DFT results

Cr4Ru [I4/m], (100) surface, 12.8 Å film / HSE06 / electron work function 4.29 eV
Hf₂Zr₄Si₃ [Amm2, orthorhombic] / r2SCAN / crystallographic density D_x 7.634 g/cm^3 / ⟨d_NN⟩ 2.765 Å / cell parameter a 3.768 Å / unit-cell edge length b 12.69 Å / c-axis lattice parameter 7.332 Å / average bond length from Hf to its 11 closest atoms 3.014 Å